Relaxed structures from a DFT study of Ca on Ag's site at the coherent twin boundary on (111) in Ag (Fm-3m)

They can include metastable forms, forms that only their symmetry keeps from distorting, and reference structures, such as a clean host or a free molecule. Many lattices were held, and may come from another functional. Learned potentials proposed many of the starting structures, and made any amorphous part.

A periodic cell with the fault and a point defect at one site (167 Ag and 1 Ca atoms), relaxed in r2SCAN:
168
Lattice="8.7106 -5.0291 0 0 10.0582 0 0 0 33.2291" pbc="T T T"
Ag 5.784 -3.339 2.309
Ag 1.454 -0.839 2.319
Ag 4.347 -0.833 2.344
Ag 7.259 -0.848 2.344
Ag 0 1.678 2.319
Ag 2.927 1.69 2.309
Ag 5.815 1.681 2.344
Ag 1.452 4.181 2.344
Ag 4.363 4.196 2.344
Ag 7.257 4.19 2.319
Ag 0 6.679 2.309
Ag 2.895 6.71 2.344
Ag 7.22 -4.169 4.648
Ag 1.491 0.861 4.648
Ag 0 8.337 4.648
Ag 2.873 -1.659 4.735
Ag 5.783 -1.669 4.708
Ag 7.265 0.814 4.708
Ag 4.373 0.855 4.708
Ag 0 3.317 4.735
Ag 2.927 3.36 4.708
Ag 5.838 3.37 4.735
Ag 1.446 5.843 4.708
Ag 4.337 5.884 4.708
Ag 4.337 -2.504 7.103
Ag 7.204 -2.468 7.103
Ca 0 0 7.103
Ag 2.971 0.024 7.103
Ag 5.807 0 7.103
Ag 7.246 2.444 7.103
Ag 4.374 2.525 7.103
Ag 1.506 2.561 7.103
Ag 0 5.008 7.103
Ag 2.904 5.029 7.103
Ag 5.74 5.053 7.103
Ag 1.465 7.473 7.103
Ag 2.873 -1.659 9.47
Ag 5.783 -1.669 9.497
Ag 7.265 0.814 9.497
Ag 4.373 0.855 9.497
Ag 0 3.317 9.47
Ag 2.927 3.36 9.497
Ag 5.838 3.37 9.47
Ag 1.446 5.843 9.497
Ag 4.337 5.884 9.497
Ag 7.22 -4.169 9.557
Ag 1.491 0.861 9.557
Ag 0 8.337 9.557
Ag 5.784 -3.339 11.896
Ag 1.454 -0.839 11.886
Ag 4.347 -0.833 11.861
Ag 7.259 -0.848 11.861
Ag 0 1.678 11.886
Ag 2.927 1.69 11.896
Ag 5.815 1.681 11.861
Ag 1.452 4.181 11.861
Ag 4.363 4.196 11.861
Ag 7.257 4.19 11.886
Ag 0 6.679 11.896
Ag 2.895 6.71 11.861
Ag 4.346 -2.509 14.247
Ag 7.257 -2.514 14.243
Ag 0 0 14.247
Ag 2.905 0.002 14.243
Ag 5.807 0 14.234
Ag 1.454 2.515 14.243
Ag 4.365 2.52 14.247
Ag 7.26 2.512 14.243
Ag 0 5.018 14.247
Ag 2.904 5.029 14.234
Ag 5.806 5.031 14.243
Ag 1.451 7.542 14.243
Ag 7.258 -4.191 16.611
Ag 2.901 -1.675 16.612
Ag 5.807 -1.676 16.608
Ag 1.452 0.838 16.611
Ag 4.356 0.838 16.608
Ag 7.259 0.838 16.608
Ag 0 3.35 16.612
Ag 2.904 3.353 16.608
Ag 5.809 3.354 16.612
Ag 1.452 5.867 16.608
Ag 4.355 5.867 16.608
Ag 0 8.381 16.611
Ag 5.807 -3.353 18.978
Ag 1.451 -0.838 18.98
Ag 4.355 -0.838 18.977
Ag 7.259 -0.838 18.977
Ag 0 1.675 18.98
Ag 2.904 1.677 18.978
Ag 5.807 1.677 18.977
Ag 1.451 4.191 18.977
Ag 4.355 4.191 18.977
Ag 7.26 4.191 18.98
Ag 0 6.705 18.978
Ag 2.904 6.706 18.977
Ag 4.355 -2.515 21.346
Ag 7.259 -2.514 21.345
Ag 0 0 21.349
Ag 2.904 0 21.345
Ag 5.807 0 21.344
Ag 1.451 2.515 21.345
Ag 4.355 2.515 21.346
Ag 7.259 2.515 21.345
Ag 0 5.029 21.346
Ag 2.904 5.029 21.344
Ag 5.807 5.029 21.345
Ag 1.452 7.544 21.345
Ag 7.258 -4.19 23.717
Ag 2.903 -1.676 23.717
Ag 5.807 -1.676 23.717
Ag 1.453 0.839 23.717
Ag 4.356 0.837 23.717
Ag 7.258 0.838 23.717
Ag 0 3.352 23.717
Ag 2.903 3.353 23.717
Ag 5.808 3.353 23.717
Ag 1.453 5.867 23.717
Ag 4.355 5.867 23.717
Ag 0 8.381 23.717
Ag 4.355 -2.515 26.088
Ag 7.259 -2.514 26.089
Ag 0 0 26.085
Ag 2.904 0 26.089
Ag 5.807 0 26.09
Ag 1.451 2.515 26.089
Ag 4.355 2.515 26.088
Ag 7.259 2.515 26.089
Ag 0 5.029 26.088
Ag 2.904 5.029 26.09
Ag 5.807 5.029 26.089
Ag 1.452 7.544 26.089
Ag 5.807 -3.353 28.456
Ag 1.451 -0.838 28.454
Ag 4.355 -0.838 28.457
Ag 7.259 -0.838 28.457
Ag 0 1.675 28.454
Ag 2.904 1.677 28.456
Ag 5.807 1.677 28.457
Ag 1.451 4.191 28.457
Ag 4.355 4.191 28.457
Ag 7.26 4.191 28.454
Ag 0 6.705 28.456
Ag 2.904 6.706 28.457
Ag 7.258 -4.191 30.823
Ag 2.901 -1.675 30.823
Ag 5.807 -1.676 30.826
Ag 1.452 0.838 30.823
Ag 4.356 0.838 30.826
Ag 7.259 0.838 30.826
Ag 0 3.35 30.823
Ag 2.904 3.353 30.826
Ag 5.809 3.354 30.823
Ag 1.452 5.867 30.826
Ag 4.355 5.867 30.826
Ag 0 8.381 30.823
Ag 4.346 -2.509 33.187
Ag 7.257 -2.514 33.191
Ag 0 0 33.187
Ag 2.905 0.002 33.191
Ag 5.807 0 33.2
Ag 1.454 2.515 33.191
Ag 4.365 2.52 33.187
Ag 7.26 2.512 33.191
Ag 0 5.018 33.187
Ag 2.904 5.029 33.2
Ag 5.806 5.031 33.191
Ag 1.451 7.542 33.191

A periodic cell with the fault and a point defect at one site (167 Ag and 1 Ca atoms), relaxed in r2SCAN:
168
Lattice="8.7106 -5.0291 0 0 10.0582 0 0 0 33.2291" pbc="T T T"
Ag 5.791 -3.339 2.337
Ag 8.672 -3.33 2.279
Ag 7.239 -0.831 2.337
Ag 2.942 1.699 2.279
Ag 5.823 1.69 2.337
Ag 4.375 4.198 2.337
Ag 0.004 6.685 2.337
Ag 2.9 6.685 2.337
Ag 1.452 9.175 2.279
Ag 4.331 -0.824 2.357
Ag 1.452 4.163 2.357
Ag 7.283 4.205 2.357
Ag 5.806 -1.676 4.728
Ag 8.677 -1.621 4.726
Ca 1.452 0.838 4.733
Ag 4.421 0.84 4.726
Ag 7.259 0.838 4.725
Ag 8.679 3.295 4.726
Ag 2.938 3.408 4.726
Ag 5.808 3.353 4.728
Ag 1.452 5.866 4.728
Ag 4.355 5.867 4.725
Ag 7.194 5.869 4.726
Ag 2.935 8.324 4.726
Ag 4.372 -2.523 7.12
Ag 7.282 -2.528 7.106
Ag 5.823 -0.01 7.12
Ag 4.332 2.501 7.106
Ag 7.243 2.506 7.12
Ag 0 5.048 7.12
Ag 2.903 5.048 7.12
Ag 5.791 5.019 7.12
Ag 1.452 7.57 7.106
Ag 2.947 -0.025 7.175
Ag 1.452 2.565 7.175
Ag 8.667 5.004 7.175
Ag 7.247 -4.184 9.515
Ag 5.804 -1.675 9.49
Ag 8.698 -1.669 9.515
Ag 1.452 0.838 9.499
Ag 4.368 0.845 9.515
Ag 7.259 0.838 9.496
Ag 2.916 3.36 9.515
Ag 5.81 3.354 9.49
Ag 1.452 5.864 9.49
Ag 4.355 5.867 9.496
Ag 0 8.368 9.515
Ag 2.904 8.368 9.515
Ag 5.803 -3.348 11.873
Ag 1.452 -0.837 11.87
Ag 4.354 -0.837 11.871
Ag 7.253 -0.837 11.873
Ag 0.001 1.676 11.87
Ag 2.903 1.676 11.87
Ag 5.811 1.681 11.873
Ag 1.452 4.189 11.871
Ag 4.361 4.192 11.873
Ag 7.26 4.192 11.871
Ag 0.002 6.7 11.873
Ag 2.901 6.7 11.873
Ag 4.354 -2.514 14.239
Ag 7.259 -2.515 14.238
Ag 0.001 0 14.238
Ag 2.903 0 14.238
Ag 5.806 0.001 14.239
Ag 1.452 2.514 14.238
Ag 4.355 2.514 14.238
Ag 7.26 2.515 14.239
Ag 0 5.027 14.239
Ag 2.903 5.027 14.239
Ag 5.809 5.03 14.239
Ag 1.452 7.544 14.238
Ag 7.26 -4.191 16.607
Ag 2.903 -1.676 16.607
Ag 5.807 -1.676 16.606
Ag 1.452 0.838 16.605
Ag 4.355 0.838 16.607
Ag 7.259 0.838 16.605
Ag 0 3.352 16.607
Ag 2.903 3.352 16.607
Ag 5.807 3.353 16.606
Ag 1.452 5.867 16.606
Ag 4.355 5.867 16.605
Ag 0 8.382 16.607
Ag 5.807 -3.353 18.972
Ag 1.452 -0.837 18.973
Ag 4.356 -0.838 18.973
Ag 7.259 -0.838 18.972
Ag 0.001 1.676 18.973
Ag 2.903 1.676 18.973
Ag 5.807 1.676 18.972
Ag 1.452 4.191 18.973
Ag 4.355 4.191 18.972
Ag 7.258 4.191 18.973
Ag 0 6.706 18.972
Ag 2.904 6.706 18.972
Ag 4.355 -2.515 21.34
Ag 7.259 -2.515 21.339
Ag -0.001 0 21.339
Ag 2.904 0 21.339
Ag 5.808 0 21.34
Ag 1.452 2.515 21.339
Ag 4.355 2.514 21.339
Ag 7.259 2.514 21.34
Ag 0 5.03 21.34
Ag 2.904 5.03 21.34
Ag 5.806 5.029 21.34
Ag 1.452 7.544 21.339
Ag 7.259 -4.191 23.712
Ag 2.904 -1.676 23.712
Ag 5.807 -1.676 23.711
Ag 1.452 0.838 23.708
Ag 4.355 0.838 23.712
Ag 7.259 0.838 23.713
Ag 0 3.353 23.712
Ag 2.903 3.353 23.712
Ag 5.807 3.353 23.711
Ag 1.452 5.867 23.711
Ag 4.355 5.867 23.713
Ag 0 8.382 23.712
Ag 4.356 -2.514 26.084
Ag 7.259 -2.514 26.083
Ag 0.001 0.001 26.081
Ag 2.902 0.001 26.081
Ag 5.807 0 26.084
Ag 1.452 2.513 26.081
Ag 4.355 2.515 26.083
Ag 7.259 2.515 26.084
Ag 0 5.029 26.084
Ag 2.903 5.029 26.084
Ag 5.807 5.029 26.084
Ag 1.452 7.544 26.083
Ag 4.353 -0.837 28.449
Ag 1.452 4.188 28.449
Ag 7.262 4.193 28.449
Ag 5.807 -3.352 28.453
Ag 1.452 -0.839 28.45
Ag 7.258 -0.838 28.453
Ag 0 1.677 28.45
Ag 2.904 1.677 28.45
Ag 5.808 1.677 28.453
Ag 4.356 4.191 28.453
Ag 0 6.705 28.453
Ag 2.904 6.705 28.453
Ag 7.258 -4.189 30.819
Ag 5.797 -1.671 30.814
Ag 8.709 -1.676 30.819
Ag 1.452 0.838 30.815
Ag 4.356 0.84 30.819
Ag 7.259 0.838 30.825
Ag 2.906 3.353 30.819
Ag 5.817 3.358 30.814
Ag 1.452 5.856 30.814
Ag 4.355 5.867 30.825
Ag 0.001 8.38 30.819
Ag 2.903 8.38 30.819
Ag 4.347 -2.511 33.199
Ag 7.236 -2.501 33.166
Ag 2.905 -0.001 33.176
Ag 5.8 0.005 33.199
Ag 1.452 2.516 33.176
Ag 4.378 2.528 33.166
Ag 7.267 2.518 33.199
Ag -0.001 5.02 33.199
Ag 2.904 5.02 33.199
Ag 5.814 5.034 33.199
Ag 8.71 5.028 33.176
Ag 1.452 7.517 33.166

A periodic cell with the fault and a point defect at one site (167 Ag and 1 Ca atoms), relaxed in r2SCAN:
168
Lattice="8.7106 -5.0291 0 0 10.0582 0 0 0 33.2291" pbc="T T T"
Ag 5.807 -3.353 2.354
Ag 8.645 -3.353 2.354
Ag 4.388 -0.895 2.354
Ag 7.259 -0.838 2.354
Ca 2.904 1.676 2.352
Ag 5.872 1.677 2.354
Ag 1.419 4.247 2.354
Ag 4.388 4.247 2.354
Ag 7.259 4.191 2.354
Ag 0 6.705 2.354
Ag 2.904 6.706 2.354
Ag 1.419 9.163 2.354
Ag 5.827 -1.684 4.745
Ag 2.904 -1.649 4.725
Ag 7.275 0.825 4.745
Ag 0.023 3.339 4.725
Ag 5.784 3.339 4.725
Ag 8.691 3.345 4.745
Ag 1.455 5.888 4.745
Ag 4.352 5.888 4.745
Ag 7.243 5.854 4.745
Ag 1.412 0.815 4.802
Ag 4.395 0.815 4.802
Ag 2.904 3.399 4.802
Ag 4.357 -2.507 7.116
Ag 7.265 -2.52 7.116
Ag 2.904 -0.001 7.137
Ag 5.829 -0.013 7.148
Ag 1.451 2.515 7.137
Ag 4.356 2.515 7.137
Ag 7.253 2.509 7.116
Ag 0.008 5.027 7.116
Ag 5.799 5.027 7.116
Ag 8.688 5.016 7.148
Ag 2.904 5.055 7.148
Ag 1.45 7.552 7.116
Ag 7.255 -4.189 9.501
Ag 5.807 -1.68 9.501
Ag 8.708 -1.675 9.496
Ag 1.451 0.838 9.501
Ag 4.356 0.838 9.501
Ag 7.262 0.841 9.501
Ag 2.904 3.354 9.501
Ag 5.81 3.354 9.496
Ag 1.448 5.869 9.501
Ag 4.359 5.869 9.501
Ag 0 8.378 9.501
Ag 2.904 8.379 9.496
Ag 5.807 -3.353 11.871
Ag 1.453 -0.838 11.867
Ag 4.354 -0.838 11.867
Ag 7.258 -0.838 11.865
Ag 0.001 1.677 11.867
Ag 2.904 1.676 11.868
Ag 5.807 1.677 11.867
Ag 1.451 4.19 11.867
Ag 4.356 4.19 11.867
Ag 7.26 4.191 11.865
Ag 0 6.705 11.871
Ag 2.904 6.704 11.865
Ag 4.354 -2.515 14.235
Ag 7.259 -2.514 14.235
Ag 0 0 14.235
Ag 2.904 0.001 14.236
Ag 5.807 0 14.235
Ag 1.452 2.514 14.236
Ag 4.355 2.514 14.236
Ag 7.259 2.515 14.235
Ag -0.001 5.028 14.235
Ag 2.904 5.029 14.235
Ag 5.808 5.028 14.235
Ag 1.453 7.543 14.235
Ag 7.259 -4.19 16.602
Ag 2.904 -1.676 16.603
Ag 5.807 -1.677 16.602
Ag 1.452 0.838 16.603
Ag 4.355 0.838 16.603
Ag 7.259 0.839 16.602
Ag 0 3.353 16.603
Ag 2.904 3.352 16.603
Ag 5.807 3.353 16.603
Ag 1.451 5.867 16.602
Ag 4.356 5.867 16.602
Ag 0 8.381 16.602
Ag 5.807 -3.353 18.97
Ag 1.452 -0.838 18.97
Ag 4.356 -0.838 18.97
Ag 7.259 -0.838 18.97
Ag 0 1.676 18.97
Ag 2.904 1.676 18.969
Ag 5.807 1.676 18.97
Ag 1.452 4.191 18.97
Ag 4.355 4.191 18.97
Ag 7.259 4.191 18.97
Ag 0 6.705 18.97
Ag 2.904 6.705 18.97
Ag 4.356 -2.515 21.336
Ag 7.258 -2.515 21.336
Ag 0 0 21.336
Ag 2.904 0 21.334
Ag 5.807 0 21.336
Ag 1.452 2.514 21.334
Ag 4.355 2.514 21.334
Ag 7.259 2.514 21.336
Ag 0 5.03 21.336
Ag 2.904 5.029 21.336
Ag 5.807 5.03 21.336
Ag 1.451 7.544 21.336
Ag 7.259 -4.191 23.707
Ag 2.904 -1.677 23.706
Ag 5.807 -1.676 23.707
Ag 1.453 0.839 23.704
Ag 4.354 0.839 23.704
Ag 7.259 0.838 23.707
Ag 0 3.353 23.706
Ag 2.904 3.352 23.704
Ag 5.807 3.353 23.706
Ag 1.452 5.868 23.707
Ag 4.355 5.868 23.707
Ag 0 8.382 23.707
Ag 4.355 -2.515 26.078
Ag 7.258 -2.514 26.078
Ag 0.003 0.002 26.075
Ag 2.904 -0.001 26.075
Ag 5.804 0.002 26.075
Ag 1.451 2.515 26.075
Ag 4.356 2.515 26.075
Ag 7.259 2.515 26.078
Ag -0.001 5.029 26.078
Ag 2.904 5.026 26.075
Ag 5.808 5.029 26.078
Ag 1.452 7.543 26.078
Ag 8.709 -3.351 28.444
Ag 4.354 -0.84 28.444
Ag 7.249 -0.832 28.439
Ag 2.904 1.676 28.438
Ag 5.808 1.678 28.444
Ag 1.449 4.191 28.444
Ag 4.358 4.191 28.444
Ag 7.269 4.197 28.439
Ag 2.904 6.694 28.439
Ag 1.453 9.218 28.444
Ag 5.807 -3.353 28.451
Ag 0 6.705 28.451
Ag 7.266 -4.186 30.825
Ag 5.8 -1.673 30.825
Ag 8.687 -1.663 30.792
Ag 1.451 0.838 30.801
Ag 4.356 0.838 30.801
Ag 7.252 0.843 30.825
Ag 2.904 3.354 30.801
Ag 5.83 3.366 30.792
Ag 1.451 5.859 30.825
Ag 4.356 5.859 30.825
Ag 0.008 8.385 30.825
Ag 2.904 8.355 30.792
Ag 2.904 -0.046 33.133
Ag 1.412 2.537 33.133
Ag 4.395 2.537 33.133
Ag 7.243 -2.501 33.192
Ag 0.024 0.014 33.211
Ag 5.783 0.014 33.211
Ag 8.691 0.007 33.192
Ag 7.275 2.528 33.192
Ag 2.904 5.002 33.211
Ag 5.827 5.036 33.192
Ag 1.455 7.523 33.192
Ag 4.352 7.523 33.192

A periodic cell with the fault and a point defect at one site (167 Ag and 1 Ca atoms), relaxed in r2SCAN:
168
Lattice="8.7106 -5.0291 0 0 10.0582 0 0 0 33.2291" pbc="T T T"
Ag 5.829 -3.366 2.353
Ag 1.491 -0.861 2.429
Ag 4.37 -0.85 2.372
Ag 7.262 -0.819 2.372
Ag 0 1.721 2.429
Ag 2.881 1.664 2.353
Ag 5.789 1.67 2.372
Ag 1.449 4.21 2.372
Ag 4.341 4.179 2.372
Ag 7.22 4.168 2.429
Ag 0 6.731 2.353
Ag 2.921 6.699 2.372
Ag 5.814 -1.679 4.739
Ag 4.349 0.834 4.739
Ag 7.258 0.845 4.739
Ag 2.897 3.35 4.739
Ag 1.453 5.875 4.739
Ag 4.361 5.863 4.739
Ag 7.257 -4.19 4.76
Ag 2.926 -1.689 4.77
Ag 1.453 0.839 4.76
Ag 5.785 3.34 4.77
Ag 0 3.379 4.77
Ag 0 8.38 4.76
Ag 4.364 -2.519 7.128
Ag 7.26 -2.513 7.122
Ag 0 0 7.125
Ag 2.905 -0.001 7.122
Ag 5.807 0 7.118
Ag 1.451 2.516 7.122
Ag 4.347 2.51 7.128
Ag 7.257 2.514 7.122
Ag 0 5.039 7.128
Ag 2.904 5.029 7.118
Ag 5.806 5.028 7.122
Ag 1.454 7.543 7.122
Ag 7.259 -4.191 9.494
Ag 2.904 -1.677 9.493
Ag 5.809 -1.676 9.494
Ag 1.452 0.838 9.494
Ag 4.355 0.837 9.494
Ag 7.258 0.84 9.494
Ag 0 3.353 9.493
Ag 2.902 3.353 9.494
Ag 5.806 3.352 9.493
Ag 1.453 5.869 9.494
Ag 4.356 5.866 9.494
Ag 0 8.382 9.494
Ag 5.807 -3.353 11.862
Ag 1.451 -0.838 11.862
Ag 4.355 -0.839 11.861
Ag 7.259 -0.838 11.861
Ag 0 1.676 11.862
Ag 2.903 1.676 11.862
Ag 5.807 1.677 11.861
Ag 1.451 4.191 11.861
Ag 4.355 4.19 11.861
Ag 7.259 4.191 11.862
Ag 0 6.706 11.862
Ag 2.904 6.706 11.861
Ag 4.355 -2.515 14.23
Ag 7.259 -2.515 14.229
Ag 0 0 14.231
Ag 2.903 0 14.229
Ag 5.807 0 14.227
Ag 1.452 2.514 14.229
Ag 4.355 2.515 14.23
Ag 7.259 2.515 14.229
Ag 0 5.029 14.23
Ag 2.904 5.029 14.227
Ag 5.807 5.029 14.229
Ag 1.452 7.544 14.229
Ag 7.259 -4.191 16.596
Ag 2.903 -1.676 16.597
Ag 5.807 -1.676 16.596
Ag 1.452 0.838 16.596
Ag 4.356 0.838 16.596
Ag 7.258 0.838 16.596
Ag 0 3.352 16.597
Ag 2.903 3.354 16.596
Ag 5.808 3.353 16.597
Ag 1.453 5.867 16.596
Ag 4.355 5.867 16.596
Ag 0 8.381 16.596
Ag 5.807 -3.352 18.963
Ag 1.451 -0.838 18.964
Ag 4.355 -0.838 18.965
Ag 7.258 -0.838 18.965
Ag 0 1.675 18.964
Ag 2.904 1.677 18.963
Ag 5.807 1.676 18.965
Ag 1.452 4.191 18.965
Ag 4.355 4.191 18.965
Ag 7.26 4.191 18.964
Ag 0 6.705 18.963
Ag 2.903 6.705 18.965
Ag 4.355 -2.514 21.331
Ag 7.258 -2.515 21.33
Ag 0 0 21.332
Ag 2.903 0.001 21.33
Ag 5.807 0 21.333
Ag 1.452 2.514 21.33
Ag 4.356 2.515 21.331
Ag 7.26 2.515 21.33
Ag 0 5.028 21.331
Ag 2.904 5.029 21.333
Ag 5.807 5.03 21.33
Ag 1.451 7.544 21.33
Ag 7.258 -4.191 23.703
Ag 2.901 -1.675 23.701
Ag 5.807 -1.676 23.703
Ag 1.452 0.838 23.703
Ag 4.355 0.838 23.703
Ag 7.259 0.838 23.703
Ag 0 3.35 23.701
Ag 2.904 3.353 23.703
Ag 5.81 3.354 23.701
Ag 1.452 5.867 23.703
Ag 4.355 5.867 23.703
Ag 0 8.381 23.703
Ag 4.347 -2.51 26.068
Ag 7.257 -2.514 26.074
Ag 0 0 26.071
Ag 2.905 0.001 26.074
Ag 5.807 0 26.078
Ag 1.453 2.515 26.074
Ag 4.364 2.519 26.068
Ag 7.259 2.513 26.074
Ag 0 5.019 26.068
Ag 2.904 5.029 26.078
Ag 5.806 5.03 26.074
Ag 1.451 7.542 26.074
Ag 5.785 -3.34 28.421
Ag 1.454 -0.839 28.431
Ag 0 1.678 28.431
Ag 2.926 1.689 28.421
Ag 7.257 4.19 28.431
Ag 0 6.68 28.421
Ag 4.35 -0.834 28.452
Ag 7.258 -0.845 28.452
Ag 5.813 1.679 28.452
Ag 1.452 4.184 28.452
Ag 4.361 4.195 28.452
Ag 2.897 6.708 28.452
Ag 7.22 -4.168 30.762
Ag 2.882 -1.664 30.839
Ag 5.789 -1.67 30.82
Ag 7.262 0.819 30.82
Ag 1.491 0.861 30.762
Ag 4.37 0.85 30.82
Ag 0 3.327 30.839
Ag 2.921 3.36 30.82
Ag 5.829 3.365 30.839
Ag 1.449 5.849 30.82
Ag 4.341 5.879 30.82
Ag 0 8.337 30.762
Ag 4.355 -2.515 33.21
Ag 7.226 -2.458 33.21
Ca 0 0 33.21
Ag 2.969 0 33.21
Ag 5.807 0 33.21
Ag 4.355 2.515 33.21
Ag 7.226 2.458 33.21
Ag 1.485 2.571 33.21
Ag 0 5.029 33.21
Ag 2.904 5.029 33.21
Ag 5.741 5.029 33.21
Ag 1.485 7.487 33.21
